Simulation summary

aminated monoclinic HfO2(001), with 3.8 bridging NH2 and 3.8 bridging OH per nm², tricarbonyl(trimethylenemethane)ruthenium adsorbed, 1.06 nm² cell by r²SCAN+rVV10 (remark: not checked against measurements; a lower, reacted state exists; the slab has a lower form) → adsorption energy for molecular (undissociated) adsorption, negative if favourable -0.68 eV
H-terminated Ru(0001) with one H atom in every fcc hollow, MoF6 adsorbed, simulation cell cross-section 1.01 nm² by r²SCAN+rVV10 (remark: not checked against measurements; a structure isn't fully relaxed) → adsorption energy for molecular (undissociated) adsorption, negative if favourable -0.60 eV
TiN(100) (clean surface), bis(ethylcyclopentadienyl)ruthenium adsorbed on a full inhibitor layer of ethanethiol (bound by EtSH → C2H5S* + ½ H2; 5.0 per nm²), less one molecule per cell,, simulation cell cross-section 1.78 nm² by rev-vdW-DF2//r²SCAN+rVV10 (remark: not checked against measurements) → adsorption energy for molecular (undissociated) adsorption, negative if favourable -0.85 eV
amorphous Si3N4 with 4.3×10¹⁴ cm⁻² NH2 and 4.3×10¹⁴ cm⁻² NH, (cyclopentadienyl)tris(dimethylamido)hafnium adsorbed on a full inhibitor layer of octylphosphonic acid (bound by OctPO3H2 + NH2* → PC8H18O3* + NH3; 4.3 per nm²), simulation cell cross-section 1.16 nm² by HSE06-D3(BJ)//r²SCAN+rVV10 (remark: not checked against measurements; one patch of a glass that a learned potential made; the slab has a lower form) → adsorption energy for molecular (undissociated) adsorption, negative if favourable -0.62 eV
ZnO(0001) (wurtzite, hydroxylated, bridging OH 5.6/nm²), tricarbonyl(trimethylenemethane)ruthenium adsorbed, simulation cell cross-section 1.08 nm² by HSE06-D3(BJ)//r²SCAN+rVV10 (remark: not checked against measurements; a lower, reacted state exists; includes a rearrangement of the surface; the polar slab has an unscreened field) → adsorption energy for molecular (undissociated) adsorption, negative if favourable -0.70 eV
SiOCH, modeled as methylated amorphous SiO2 with 2.8 Si-CH3 and 1.4 OH per nm², tricarbonyl(trimethylenemethane)ruthenium adsorbed on a full inhibitor layer of 1,3-diisopropylimidazol-2-ylidene (bound by IiPr + H* → C9H17N2*; 0.7 per nm²), simulation cell cross-section 1.45 nm² by r²SCAN+rVV10 (remark: not checked against measurements; one patch of a glass that a learned potential made; the slab may have a lower form) → adsorption energy for molecular (undissociated) adsorption, negative if favourable -0.55 eV
hydroxylated monoclinic ZrO2(-111), with 4.5 bridging OH per nm², carrying the product of Ru(dmbd)(CO)3 → Ru(dmbd)(CO)2* + CO, H2 adsorbed, 1.33 nm² cell by rev-vdW-DF2//r²SCAN+rVV10 (remark: not checked against measurements) → adsorption energy for molecular (undissociated) adsorption, negative if favourable -0.16 eV
pristine W(110), dimethylbis(methylcyclopentadienyl)hafnium adsorbed on a full inhibitor layer of bis(dimethylamino)dimethylsilane (bound by SiMe2(NMe2)2 → SiC4H12N* + C2H6N*; 1.3 per nm²), less one molecule per cell,, simulation cell cross-section 1.48 nm² by optB88-vdW//r²SCAN+rVV10 (remark: not checked against measurements; the inhibitors move aside, over an unknown barrier) → adsorption energy for molecular (undissociated) adsorption, negative if favourable -1.35 eV